Relaxed structures from a DFT study of Ga on As's site near the interface of pseudomorphic In0.5Ga0.5As on InP(001)

They can include metastable forms and reference structures, such as a clean host or a free molecule. Learned potentials proposed many of the starting structures, and made any amorphous part.

A periodic cell (As55Ga25In72P40, charge +1, net moment 1 μB), relaxed in r2SCAN:
192
Lattice="11.8138 0 0 0 11.8138 0 0 0 35.5036" pbc="T T T"
As 4.374 1.572 0.769
As 10.281 1.573 0.769
As 1.532 4.337 0.77
As 7.439 4.339 0.77
As 4.373 7.478 0.77
As 10.28 7.479 0.769
As 1.532 10.245 0.77
As 7.439 10.245 0.769
In 0.004 0.006 2.203
In 5.91 0.005 2.204
Ga 2.956 2.958 2.24
Ga 8.863 2.959 2.239
In 0.002 5.912 2.203
In 5.91 5.913 2.205
Ga 2.955 8.864 2.24
Ga 8.863 8.866 2.24
As 1.605 1.465 3.687
As 7.513 1.466 3.684
As 4.307 4.454 3.685
As 10.214 4.455 3.686
As 1.605 7.372 3.685
As 7.512 7.374 3.688
As 4.307 10.362 3.685
As 10.215 10.363 3.684
In 0.005 2.964 5.131
In 5.913 2.964 5.129
In 0.006 8.871 5.128
In 5.911 8.871 5.132
Ga 2.959 0.008 5.16
Ga 8.867 0.012 5.156
Ga 2.959 5.916 5.157
Ga 8.865 5.917 5.16
As 4.327 1.489 6.61
As 10.23 1.491 6.612
As 1.595 4.44 6.611
As 7.5 4.44 6.612
As 4.323 7.395 6.61
As 10.231 7.399 6.61
As 1.594 10.345 6.612
As 7.504 10.353 6.609
In 0.009 0.014 8.078
In 5.919 0.018 8.08
Ga 2.963 2.966 8.059
Ga 8.868 2.97 8.065
In 0.009 5.924 8.076
In 5.913 5.921 8.078
Ga 2.962 8.871 8.063
Ga 8.868 8.879 8.059
As 1.609 1.497 9.533
As 7.514 1.504 9.545
As 4.317 4.437 9.538
As 10.225 4.444 9.536
As 1.605 7.403 9.542
As 7.507 7.416 9.529
As 4.326 10.341 9.532
As 10.226 10.349 9.54
Ga 2.974 0.013 10.976
Ga 8.875 0.022 10.994
In 0.015 2.973 10.995
In 5.913 2.975 11.012
Ga 2.959 5.914 10.991
Ga 8.867 5.942 10.973
In 0.008 8.876 11.006
In 5.915 8.876 11.011
As 4.328 1.472 12.465
As 10.246 1.492 12.461
As 1.599 4.455 12.474
As 7.503 4.496 12.451
As 4.324 7.379 12.469
As 10.233 7.384 12.466
As 1.615 10.366 12.451
As 7.507 10.369 12.465
In 0.043 0.03 13.933
Ga 2.965 2.958 13.901
Ga 8.88 3.013 13.862
Ga 2.947 8.856 13.894
Ga 8.883 8.892 13.895
In 5.926 0.021 13.959
In 0.005 5.92 13.959
In 5.899 5.921 13.974
As 7.537 1.574 15.33
As 1.625 1.521 15.412
As 4.309 4.396 15.414
As 10.223 4.424 15.405
As 1.597 7.422 15.41
As 7.526 7.441 15.404
As 4.311 10.313 15.382
As 10.257 10.342 15.353
Ga 8.865 0.049 16.741
Ga 2.927 5.887 16.833
Ga 8.861 5.926 16.839
Ga 2.968 11.8 16.83
In 0 2.955 16.9
In 5.949 2.958 16.888
In 5.838 8.809 16.913
In 11.807 8.894 16.893
Ga 7.484 10.491 18.141
As 4.471 1.296 18.315
As 10.275 1.376 18.292
As 1.53 4.515 18.336
As 7.457 4.539 18.33
As 4.329 7.24 18.335
As 10.209 7.372 18.34
As 1.55 10.439 18.328
In 2.978 2.905 19.896
In 8.864 2.932 19.861
In 5.891 5.882 19.939
In 2.928 8.833 19.884
In 11.792 11.807 19.914
In 11.774 5.919 19.953
In 8.732 8.882 20.017
In 5.903 11.704 20.084
P 1.463 1.473 21.379
P 7.393 1.477 21.394
P 4.431 4.378 21.393
P 10.325 4.388 21.386
P 1.451 7.39 21.397
P 10.333 10.316 21.399
P 7.33 7.348 21.454
P 4.381 10.248 21.453
In 0 2.943 22.89
In 5.892 2.927 22.908
In 2.938 5.881 22.861
In 8.857 5.861 22.891
In 11.797 8.837 22.91
In 2.913 11.804 22.891
In 8.869 11.807 22.89
In 5.881 8.82 22.959
P 4.412 1.447 24.357
P 10.338 1.467 24.361
P 1.472 4.419 24.352
P 7.375 4.401 24.367
P 4.393 7.336 24.38
P 10.317 7.356 24.358
P 1.456 10.322 24.368
P 7.382 10.331 24.358
In 2.944 2.939 25.843
In 11.806 5.89 25.843
In 8.849 8.845 25.845
In 5.899 11.796 25.846
In 8.857 2.933 25.853
In 5.895 5.878 25.852
In 2.934 8.84 25.853
In 11.801 11.802 25.854
P 1.469 1.464 27.313
P 7.373 1.458 27.314
P 4.419 4.409 27.318
P 10.331 4.418 27.313
P 1.46 7.366 27.318
P 7.372 7.366 27.308
P 4.42 10.322 27.309
P 10.326 10.323 27.314
In 5.902 2.938 28.797
In 11.809 2.943 28.795
In 2.946 5.894 28.798
In 8.854 5.896 28.795
In 5.899 8.847 28.791
In 11.804 8.85 28.797
In 2.948 11.802 28.796
In 8.852 11.8 28.799
P 4.418 1.473 30.265
P 10.325 1.475 30.262
P 1.475 4.412 30.266
P 7.383 4.412 30.262
P 4.418 7.382 30.262
P 10.323 7.382 30.265
P 1.476 10.319 30.262
P 7.38 10.316 30.264
In 5.904 5.9 31.721
In 11.81 5.901 31.723
In 5.903 11.806 31.724
In 11.811 11.808 31.721
In 2.951 2.946 31.765
In 8.857 2.947 31.763
In 2.95 8.854 31.763
In 8.855 8.854 31.765
P 1.467 1.448 33.215
P 7.374 1.449 33.215
P 4.433 4.449 33.215
P 10.339 4.449 33.215
P 1.467 7.356 33.215
P 7.373 7.355 33.216
P 4.432 10.355 33.216
P 10.339 10.357 33.214
In 8.861 0 34.721
In 0 2.953 34.667
In 5.907 2.953 34.667
In 2.953 5.906 34.721
In 8.86 5.906 34.721
In -0.001 8.86 34.667
In 5.906 8.859 34.668
In 2.953 11.813 34.721

A periodic cell (As55Ga25In72P40, charge +3, net moment 1 μB), relaxed in r2SCAN:
192
Lattice="11.8138 0 0 0 11.8138 0 0 0 35.5036" pbc="T T T"
As 4.374 1.574 0.765
As 10.281 1.576 0.764
As 1.536 4.337 0.766
As 7.443 4.339 0.768
As 4.374 7.481 0.765
As 10.28 7.482 0.765
As 1.536 10.245 0.767
As 7.443 10.244 0.765
In 0.008 0.011 2.199
In 5.915 0.009 2.198
Ga 2.96 2.96 2.243
Ga 8.868 2.961 2.242
In 0.007 5.916 2.198
In 5.914 5.918 2.2
Ga 2.96 8.867 2.243
Ga 8.867 8.869 2.243
As 1.609 1.468 3.687
As 7.518 1.467 3.682
As 4.312 4.463 3.682
As 10.22 4.463 3.684
As 1.609 7.373 3.683
As 7.517 7.377 3.688
As 4.313 10.37 3.683
As 10.22 10.372 3.681
In 0.012 2.972 5.136
In 5.92 2.971 5.13
In 0.013 8.879 5.13
In 5.919 8.88 5.138
Ga 2.966 0.013 5.169
Ga 8.874 0.018 5.167
Ga 2.965 5.922 5.167
Ga 8.872 5.922 5.17
As 4.333 1.502 6.61
As 10.236 1.502 6.616
As 1.602 4.446 6.617
As 7.507 4.445 6.613
As 4.329 7.406 6.612
As 10.24 7.41 6.611
As 1.601 10.349 6.613
As 7.514 10.36 6.616
In 0.018 0.022 8.085
In 5.926 0.031 8.088
Ga 2.972 2.973 8.075
Ga 8.874 2.98 8.079
In 0.017 5.934 8.086
In 5.921 5.929 8.084
Ga 2.97 8.879 8.076
Ga 8.879 8.885 8.074
As 1.619 1.501 9.54
As 4.327 4.45 9.543
As 10.232 4.458 9.541
As 7.515 7.423 9.531
As 4.336 10.352 9.532
As 10.241 10.359 9.547
As 7.52 1.518 9.553
As 1.615 7.412 9.55
Ga 2.987 0.018 10.988
Ga 8.883 0.031 11.001
In 0.023 2.982 10.999
In 5.919 2.991 11.029
Ga 2.966 5.921 11.004
Ga 8.874 5.956 10.985
In 0.023 8.886 11.024
In 5.925 8.887 11.015
As 4.338 1.48 12.471
As 10.253 1.501 12.458
As 1.607 4.463 12.476
As 7.513 4.516 12.466
As 4.339 7.393 12.474
As 10.239 7.398 12.474
As 1.641 10.372 12.469
As 7.514 10.378 12.464
In 0.051 0.04 13.931
Ga 2.97 2.962 13.905
Ga 8.89 3.021 13.866
Ga 2.966 8.852 13.915
Ga 8.891 8.912 13.901
In 5.941 0.03 13.963
In 0.01 5.926 13.96
In 5.899 5.937 13.993
As 7.544 1.586 15.331
As 1.628 1.527 15.408
As 4.314 4.402 15.415
As 10.232 4.427 15.401
As 1.603 7.426 15.413
As 7.545 7.467 15.428
As 4.34 10.33 15.41
As 10.269 10.352 15.352
Ga 8.886 0.069 16.733
Ga 2.917 5.877 16.829
Ga 8.869 5.913 16.842
Ga 2.96 11.809 16.835
In 0.002 2.956 16.898
In 5.952 2.965 16.891
In 5.806 8.762 16.94
In 0 8.9 16.894
Ga 7.508 10.507 18.132
As 4.452 1.318 18.306
As 10.281 1.382 18.293
As 1.525 4.514 18.336
As 7.458 4.542 18.33
As 10.228 7.355 18.328
As 1.553 10.44 18.328
As 4.307 7.217 18.357
In 2.959 2.907 19.906
In 8.857 2.928 19.861
In 2.907 8.827 19.895
In 11.788 11.799 19.915
In 5.884 5.859 19.952
In 11.773 5.902 19.963
In 8.749 8.807 20.012
In 5.836 11.718 20.076
P 1.451 1.465 21.379
P 7.383 1.451 21.367
P 4.418 4.367 21.398
P 10.316 4.378 21.385
P 1.439 7.381 21.4
P 10.306 10.307 21.373
P 7.315 7.333 21.457
P 4.368 10.235 21.454
In 5.88 2.906 22.9
In 11.803 2.932 22.895
In 8.851 5.846 22.896
In 2.929 5.874 22.868
In 11.776 8.825 22.903
In 2.899 11.797 22.894
In 8.852 11.792 22.884
In 5.876 8.817 22.964
P 4.404 1.435 24.353
P 10.323 1.454 24.351
P 1.462 4.41 24.351
P 7.364 4.382 24.356
P 4.386 7.331 24.376
P 10.304 7.349 24.355
P 1.436 10.313 24.357
P 7.374 10.324 24.359
In 2.936 2.931 25.84
In 8.848 2.92 25.849
In 5.886 5.866 25.845
In 11.798 5.883 25.84
In 2.922 8.832 25.846
In 8.841 8.838 25.846
In 5.891 11.788 25.846
In 11.789 11.794 25.849
P 1.46 1.455 27.305
P 7.365 1.451 27.311
P 4.412 4.401 27.312
P 10.322 4.409 27.305
P 1.451 7.359 27.313
P 7.364 7.355 27.301
P 4.409 10.314 27.302
P 10.318 10.315 27.311
In 5.897 2.933 28.792
In 11.803 2.938 28.786
In 2.94 5.888 28.79
In 8.848 5.889 28.788
In 5.89 8.839 28.781
In 11.798 8.845 28.791
In 2.941 11.797 28.788
In 8.846 11.794 28.794
P 4.413 1.468 30.259
P 10.32 1.47 30.256
P 1.47 4.407 30.259
P 7.379 4.407 30.258
P 4.412 7.376 30.256
P 10.318 7.377 30.259
P 1.471 10.315 30.258
P 7.373 10.309 30.256
In 5.901 5.898 31.712
In 11.807 5.899 31.713
In 5.9 11.802 31.713
In 11.808 11.806 31.712
In 2.948 2.943 31.755
In 8.855 2.944 31.754
In 8.851 8.85 31.755
In 2.947 8.852 31.754
P 1.465 1.446 33.211
P 7.372 1.446 33.21
P 4.432 4.447 33.209
P 10.338 4.448 33.21
P 1.465 7.354 33.211
P 7.371 7.352 33.212
P 4.431 10.353 33.211
P 10.338 10.355 33.208
In 8.861 -0.001 34.712
In 0.001 2.954 34.658
In 5.908 2.953 34.659
In 2.954 5.905 34.712
In 8.861 5.906 34.712
In 0 8.861 34.659
In 5.908 8.86 34.66
In 2.954 11.813 34.712

A periodic cell (As55Ga25In72P40, charge +4), relaxed in r2SCAN:
192
Lattice="11.8138 0 0 0 11.8138 0 0 0 35.5036" pbc="T T T"
As 4.375 1.573 0.759
As 10.282 1.573 0.758
As 1.54 4.332 0.759
As 7.446 4.333 0.76
As 4.375 7.479 0.759
As 10.281 7.48 0.759
As 1.54 10.239 0.76
As 7.447 10.239 0.758
In 0.012 0.006 2.193
In 5.919 0.005 2.193
Ga 2.964 2.957 2.245
Ga 8.872 2.958 2.244
In 0.011 5.911 2.193
In 5.918 5.913 2.195
Ga 2.964 8.863 2.245
Ga 8.871 8.866 2.245
As 1.61 1.464 3.681
As 7.518 1.464 3.676
As 4.313 4.465 3.677
As 10.221 4.465 3.679
As 1.61 7.369 3.677
As 7.518 7.373 3.682
As 4.315 10.372 3.678
As 10.221 10.374 3.676
In 0.016 2.971 5.136
In 5.924 2.969 5.129
In 0.016 8.877 5.129
In 5.923 8.879 5.138
Ga 2.969 0.012 5.175
Ga 8.877 0.017 5.172
Ga 2.968 5.92 5.174
Ga 8.875 5.921 5.176
As 4.333 1.506 6.607
As 10.236 1.507 6.613
As 1.601 4.445 6.615
As 7.506 4.445 6.609
As 4.329 7.41 6.609
As 10.24 7.415 6.608
As 1.601 10.349 6.61
As 7.513 10.36 6.613
In 0.02 0.024 8.088
In 5.929 0.034 8.091
Ga 2.974 2.975 8.085
Ga 8.876 2.982 8.088
In 0.019 5.937 8.091
In 5.923 5.931 8.088
Ga 2.971 8.881 8.085
Ga 8.882 8.888 8.083
As 1.618 1.503 9.541
As 4.327 4.457 9.544
As 10.23 4.466 9.542
As 7.514 7.426 9.531
As 4.336 10.36 9.531
As 10.242 10.365 9.548
As 7.518 1.522 9.554
As 1.613 7.415 9.552
Ga 2.989 0.023 10.998
Ga 8.884 0.036 11.009
In 0.024 2.987 11.004
In 5.922 2.998 11.036
Ga 2.967 5.927 11.014
Ga 8.874 5.962 10.996
In 0.026 8.892 11.033
In 5.926 8.893 11.019
As 4.341 1.487 12.474
As 10.252 1.509 12.46
As 1.606 4.468 12.478
As 7.512 4.523 12.472
As 4.34 7.401 12.476
As 10.236 7.41 12.479
As 1.644 10.377 12.475
As 7.513 10.384 12.466
In 0.053 0.048 13.936
Ga 2.972 2.969 13.91
Ga 8.891 3.027 13.874
Ga 2.973 8.858 13.928
Ga 8.891 8.925 13.911
In 5.947 0.038 13.969
In 0.011 5.935 13.962
In 5.902 5.948 14.001
As 7.547 1.591 15.339
As 1.631 1.533 15.407
As 4.314 4.411 15.415
As 10.232 4.436 15.4
As 1.604 7.432 15.415
As 7.544 7.481 15.439
As 4.35 10.339 15.422
As 10.269 10.365 15.358
Ga 8.903 0.092 16.749
Ga 2.956 0.001 16.838
Ga 2.914 5.88 16.83
Ga 8.867 5.915 16.844
In 0.008 2.968 16.895
In 5.952 2.973 16.891
In 0.002 8.909 16.893
In 5.793 8.752 16.96
Ga 7.52 10.515 18.131
As 4.442 1.331 18.302
As 10.295 1.401 18.298
As 1.526 4.519 18.337
As 7.456 4.545 18.331
As 10.236 7.35 18.32
As 1.552 10.444 18.329
As 4.296 7.212 18.369
In 2.953 2.912 19.909
In 8.857 2.934 19.864
In 2.898 8.829 19.901
In 11.791 11.805 19.918
In 5.88 5.854 19.958
In 11.774 5.899 19.967
In 8.768 8.772 20.017
In 5.803 11.738 20.077
P 7.383 1.445 21.356
P 1.451 1.467 21.382
P 4.415 4.365 21.401
P 10.315 4.38 21.388
P 1.434 7.381 21.403
P 10.297 10.31 21.362
P 7.309 7.331 21.459
P 4.364 10.233 21.455
In 5.878 2.901 22.897
In 11.801 2.932 22.896
In 8.848 5.844 22.899
In 2.927 5.874 22.87
In 11.769 8.826 22.9
In 2.896 11.797 22.896
In 8.846 11.79 22.883
In 5.875 8.82 22.966
P 10.32 1.451 24.346
P 4.404 1.432 24.352
P 1.46 4.409 24.35
P 7.361 4.377 24.353
P 4.386 7.331 24.373
P 10.301 7.349 24.354
P 1.431 10.311 24.353
P 7.373 10.323 24.359
In 2.935 2.929 25.836
In 8.846 2.917 25.845
In 5.884 5.864 25.84
In 11.796 5.882 25.837
In 2.918 8.831 25.842
In 8.839 8.836 25.845
In 5.889 11.787 25.845
In 11.785 11.793 25.845
P 7.365 1.448 27.309
P 1.459 1.452 27.3
P 4.412 4.398 27.309
P 10.321 4.406 27.3
P 1.45 7.357 27.309
P 7.362 7.351 27.297
P 4.407 10.311 27.298
P 10.318 10.313 27.308
In 5.897 2.93 28.787
In 11.802 2.935 28.78
In 2.94 5.886 28.785
In 8.848 5.886 28.783
In 5.889 8.835 28.775
In 11.798 8.843 28.787
In 2.94 11.794 28.783
In 8.846 11.791 28.79
P 4.413 1.464 30.254
P 10.321 1.467 30.252
P 1.471 4.402 30.253
P 7.38 4.403 30.253
P 4.412 7.372 30.252
P 10.318 7.372 30.253
P 1.472 10.311 30.253
P 7.373 10.304 30.25
In 2.949 2.94 31.75
In 8.857 2.941 31.75
In 5.903 5.894 31.706
In 11.809 5.894 31.707
In 2.949 8.848 31.75
In 8.853 8.846 31.75
In 5.901 11.798 31.707
In 11.809 11.802 31.707
P 1.467 1.441 33.205
P 7.374 1.441 33.203
P 4.434 4.443 33.204
P 10.34 4.444 33.205
P 1.467 7.348 33.205
P 7.373 7.347 33.206
P 4.433 10.349 33.206
P 10.339 10.35 33.203
In 0.004 2.949 34.653
In 5.911 2.949 34.653
In 2.957 5.902 34.707
In 8.864 5.902 34.708
In 0.003 8.856 34.653
In 5.911 8.855 34.654
In 2.957 11.809 34.708
In 8.864 11.809 34.707

A periodic cell (As55Ga25In72P40, charge -2), relaxed in r2SCAN:
192
Lattice="11.8138 0 0 0 11.8138 0 0 0 35.5036" pbc="T T T"
As 4.373 1.572 0.762
As 10.28 1.572 0.763
As 1.531 4.34 0.763
As 7.439 4.34 0.763
As 4.373 7.479 0.763
As 10.28 7.478 0.762
As 1.532 10.246 0.763
As 7.438 10.246 0.763
In -0.001 0.003 2.204
In 5.905 0.002 2.205
Ga 2.952 2.955 2.238
Ga 8.859 2.956 2.237
In 5.906 5.909 2.204
In 11.812 5.909 2.206
Ga 2.951 8.863 2.237
Ga 8.859 8.862 2.238
As 1.601 1.462 3.681
As 7.508 1.464 3.68
As 4.304 4.448 3.68
As 10.209 4.448 3.681
As 1.601 7.371 3.681
As 7.508 7.368 3.681
As 4.301 10.355 3.681
As 10.212 10.355 3.679
In 5.906 2.957 5.142
In 11.811 2.955 5.14
In -0.001 8.863 5.142
In 5.904 8.861 5.138
Ga 2.951 0.002 5.166
Ga 8.861 0.003 5.159
Ga 2.953 5.91 5.161
Ga 8.859 5.908 5.166
As 4.318 1.476 6.61
As 10.225 1.474 6.609
As 1.588 4.434 6.604
As 7.494 4.433 6.613
As 4.318 7.381 6.609
As 10.224 7.383 6.61
As 1.587 10.341 6.614
As 7.494 10.342 6.599
In 11.81 0 8.104
Ga 2.951 2.957 8.072
Ga 8.86 2.951 8.078
In 0.002 5.907 8.095
In 5.905 5.909 8.104
Ga 2.955 8.86 8.077
Ga 8.855 8.866 8.069
In 5.91 11.812 8.093
As 1.597 1.493 9.537
As 7.503 1.481 9.54
As 4.307 4.417 9.541
As 10.22 4.418 9.535
As 1.597 7.394 9.539
As 7.5 7.406 9.536
As 4.32 10.323 9.536
As 10.207 10.325 9.538
Ga 2.961 0.002 10.996
In 5.901 2.944 11.031
In 11.811 2.951 11.037
Ga 2.954 5.908 11.012
Ga 8.861 5.913 10.993
In 5.909 8.864 11.048
In 11.805 8.857 11.026
Ga 8.851 11.806 11.019
As 7.492 4.459 12.44
As 1.59 10.358 12.438
As 4.32 1.446 12.477
As 10.221 1.454 12.471
As 1.589 4.448 12.476
As 4.316 7.362 12.479
As 10.227 7.354 12.467
As 7.495 10.352 12.496
Ga 2.955 2.948 13.922
Ga 8.84 2.966 13.894
Ga 8.869 8.838 13.94
Ga 2.944 8.877 13.91
In -0.001 5.904 13.998
In 5.92 5.903 13.988
In 0.01 11.799 13.969
In 5.897 11.806 14.026
As 1.591 1.511 15.4
As 7.526 1.533 15.384
As 4.31 4.39 15.404
As 10.211 4.376 15.398
As 1.605 7.422 15.405
As 7.492 7.41 15.413
As 4.29 10.269 15.415
As 10.23 10.307 15.383
Ga 2.96 5.908 16.844
Ga 8.866 5.901 16.828
Ga 2.952 11.812 16.833
Ga 8.803 11.766 16.849
In 5.895 2.918 16.925
In 0.002 2.951 16.94
In 11.784 8.841 16.921
In 5.975 8.938 17.006
As 10.269 1.37 18.305
As 1.551 4.537 18.321
As 7.446 4.518 18.323
As 10.267 7.247 18.343
As 4.369 7.282 18.299
As 1.531 10.43 18.325
Ga 7.478 10.484 18.34
As 4.337 1.365 18.352
In 8.802 8.92 19.822
In 8.853 2.924 19.882
In 2.945 2.953 19.877
In 0.003 5.896 19.929
In 5.909 5.922 19.925
In 2.973 8.858 19.874
In 5.967 11.753 19.899
In 11.787 11.805 19.933
P 1.463 1.493 21.391
P 7.352 1.521 21.42
P 4.439 4.406 21.389
P 10.339 4.398 21.391
P 1.473 7.406 21.389
P 7.401 7.389 21.397
P 4.415 10.332 21.406
P 10.361 10.283 21.412
In 2.958 5.907 22.832
In 8.854 5.896 22.845
In 5.905 8.853 22.847
In 2.94 11.806 22.849
In 8.864 11.812 22.808
In 11.809 2.945 22.879
In 5.918 2.976 22.901
In 0.022 8.87 22.896
P 4.422 1.473 24.348
P 1.484 4.435 24.344
P 4.428 7.376 24.348
P 10.339 7.37 24.347
P 7.389 10.341 24.33
P 10.327 1.461 24.351
P 7.394 4.447 24.385
P 1.489 10.345 24.386
In 11.806 0 25.823
In 8.864 2.944 25.82
In 2.954 2.952 25.812
In 0.003 5.904 25.812
In 5.906 5.919 25.826
In 2.967 8.856 25.823
In 8.86 8.86 25.797
In 5.911 11.809 25.798
P 1.475 1.478 27.306
P 7.381 1.468 27.304
P 4.43 4.431 27.305
P 10.343 4.427 27.306
P 1.479 7.379 27.305
P 7.387 7.393 27.308
P 4.443 10.339 27.307
P 10.331 10.332 27.305
In 2.957 -0.001 28.767
In 0.003 2.953 28.773
In 5.908 2.95 28.765
In 2.954 5.904 28.774
In 8.863 5.907 28.767
In 0 8.858 28.765
In 5.914 8.865 28.776
In 8.857 11.809 28.773
P 4.425 1.485 30.255
P 10.331 1.483 30.255
P 1.483 4.422 30.261
P 7.39 4.421 30.251
P 4.427 7.392 30.255
P 10.333 7.391 30.256
P 1.483 10.328 30.251
P 7.391 10.33 30.266
In 0.002 -0.001 31.703
In 5.906 0.003 31.708
In 2.956 2.953 31.747
In 8.861 2.954 31.744
In 0.001 5.908 31.706
In 5.909 5.906 31.703
In 2.954 8.861 31.744
In 8.864 8.859 31.749
P 1.47 1.454 33.207
P 7.378 1.456 33.209
P 4.437 4.455 33.208
P 10.342 4.455 33.208
P 1.471 7.362 33.208
P 7.377 7.36 33.208
P 4.435 10.362 33.208
P 10.345 10.362 33.209
In 2.952 0.002 34.712
In 8.86 0.002 34.712
In 0 2.955 34.658
In 5.907 2.956 34.66
In 2.953 5.909 34.711
In 8.86 5.908 34.711
In 0 8.862 34.66
In 5.906 8.862 34.658

A periodic cell (As55Ga25In72P40, charge -1, net moment 1 μB), relaxed in r2SCAN:
192
Lattice="11.8138 0 0 0 11.8138 0 0 0 35.5036" pbc="T T T"
As 4.373 1.57 0.766
As 10.281 1.571 0.767
As 1.532 4.337 0.767
As 7.439 4.337 0.766
As 4.373 7.477 0.767
As 10.28 7.477 0.766
As 1.532 10.243 0.766
As 7.439 10.243 0.767
In 0 0 2.206
In 5.905 0 2.207
Ga 2.953 2.953 2.241
Ga 8.859 2.954 2.24
In 5.906 5.906 2.206
In 11.812 5.907 2.207
Ga 2.952 8.861 2.24
Ga 8.86 8.86 2.241
As 1.602 1.459 3.684
As 7.508 1.462 3.682
As 4.304 4.447 3.683
As 10.209 4.448 3.684
As 1.601 7.368 3.683
As 7.508 7.366 3.683
As 4.302 10.354 3.683
As 10.211 10.354 3.683
In 5.906 2.954 5.14
In 11.812 2.953 5.137
In 5.904 8.859 5.136
In 11.813 8.861 5.14
Ga 2.952 0 5.166
Ga 8.86 0.002 5.16
Ga 2.952 5.907 5.162
Ga 8.858 5.907 5.165
As 4.319 1.476 6.611
As 10.224 1.476 6.61
As 1.587 4.431 6.607
As 7.494 4.431 6.614
As 4.317 7.382 6.611
As 10.222 7.385 6.612
As 1.587 10.338 6.614
As 7.493 10.34 6.602
In 11.81 0 8.096
Ga 2.951 2.955 8.068
Ga 8.86 2.952 8.074
In 0 5.907 8.089
In 5.904 5.908 8.096
Ga 2.953 8.859 8.074
Ga 8.853 8.866 8.067
In 5.909 11.811 8.09
As 1.597 1.49 9.536
As 7.504 1.481 9.54
As 4.306 4.418 9.54
As 10.218 4.423 9.537
As 1.594 7.391 9.54
As 7.497 7.404 9.536
As 4.316 10.324 9.537
As 10.206 10.331 9.538
Ga 2.958 0.001 10.991
Ga 8.856 -0.001 11.014
In 5.903 2.946 11.02
In 0 2.955 11.023
Ga 2.951 5.905 11.003
Ga 8.858 5.917 10.989
In 5.905 8.863 11.038
In 11.801 8.859 11.014
As 7.49 4.46 12.441
As 1.583 10.357 12.439
As 4.319 1.451 12.472
As 10.227 1.466 12.472
As 1.587 4.447 12.477
As 4.309 7.361 12.475
As 10.222 7.363 12.467
As 7.494 10.354 12.487
Ga 2.956 2.946 13.914
Ga 8.851 2.982 13.886
Ga 2.931 8.867 13.895
Ga 8.863 8.85 13.927
In 5.907 5.898 13.975
In 11.809 5.909 13.982
In 0.016 11.812 13.963
In 5.9 11.81 14.004
As 1.605 1.511 15.409
As 7.528 1.542 15.367
As 4.303 4.388 15.409
As 10.209 4.399 15.407
As 1.593 7.419 15.409
As 7.484 7.411 15.398
As 4.282 10.272 15.388
As 10.227 10.32 15.379
Ga 2.943 5.898 16.841
Ga 8.852 5.925 16.83
Ga 2.966 11.798 16.828
Ga 8.825 11.809 16.825
In 5.919 2.936 16.908
In 0.002 2.958 16.922
In 11.79 8.867 16.91
In 5.919 8.901 16.959
Ga 7.453 10.467 18.238
As 4.417 1.318 18.341
As 10.278 1.38 18.302
As 1.541 4.527 18.334
As 7.451 4.531 18.327
As 4.352 7.267 18.301
As 1.54 10.435 18.327
As 10.219 7.329 18.353
In 11.798 0.001 19.925
In 2.976 2.926 19.879
In 8.866 2.937 19.872
In 5.901 5.917 19.924
In 11.791 5.924 19.931
In 2.962 8.847 19.871
In 8.756 8.961 19.939
In 5.986 11.72 20.006
P 1.473 1.492 21.387
P 7.386 1.519 21.425
P 4.441 4.401 21.388
P 10.338 4.405 21.39
P 1.468 7.406 21.391
P 7.371 7.381 21.423
P 4.408 10.298 21.427
P 10.367 10.316 21.427
In 2.952 5.9 22.839
In 8.879 0.011 22.858
In 0.004 2.954 22.88
In 5.91 2.966 22.906
In 8.859 5.892 22.862
In 5.895 8.84 22.901
In 0.016 8.861 22.906
In 2.939 11.81 22.864
P 1.483 4.435 24.35
P 7.39 10.343 24.344
P 4.423 1.469 24.354
P 10.344 1.478 24.364
P 7.391 4.437 24.379
P 4.413 7.361 24.365
P 10.334 7.371 24.354
P 1.485 10.342 24.381
In 11.812 0.001 25.838
In 8.865 2.95 25.837
In 2.953 2.952 25.825
In 0.001 5.904 25.825
In 5.905 5.907 25.839
In 2.958 8.854 25.839
In 8.859 8.86 25.819
In 5.91 11.809 25.82
P 1.478 1.478 27.313
P 7.382 1.47 27.309
P 4.429 4.426 27.313
P 10.342 4.431 27.313
P 1.474 7.378 27.313
P 7.384 7.387 27.31
P 4.438 10.336 27.311
P 10.334 10.334 27.309
In 5.908 2.949 28.78
In 0.002 2.953 28.784
In 2.953 5.904 28.785
In 8.861 5.908 28.781
In 5.911 8.861 28.784
In 11.812 8.858 28.78
In 2.957 11.812 28.781
In 8.858 11.81 28.784
P 4.426 1.483 30.262
P 10.331 1.483 30.259
P 1.483 4.421 30.265
P 7.39 4.421 30.257
P 4.425 7.391 30.259
P 10.331 7.391 30.262
P 1.483 10.327 30.257
P 7.39 10.328 30.266
In 5.907 -0.001 31.717
In 0 5.907 31.715
In 5.907 5.905 31.712
In 0.001 11.812 31.712
In 2.955 2.951 31.756
In 8.861 2.953 31.753
In 2.953 8.859 31.753
In 8.861 8.859 31.758
P 1.47 1.452 33.212
P 7.378 1.453 33.213
P 4.437 4.453 33.212
P 10.342 4.453 33.212
P 1.471 7.36 33.212
P 7.377 7.358 33.213
P 4.435 10.359 33.213
P 10.344 10.361 33.213
In 2.953 -0.001 34.717
In 8.86 0 34.718
In 0 2.953 34.664
In 5.907 2.953 34.665
In 2.953 5.906 34.718
In 8.86 5.906 34.717
In 0 8.86 34.665
In 5.906 8.859 34.665
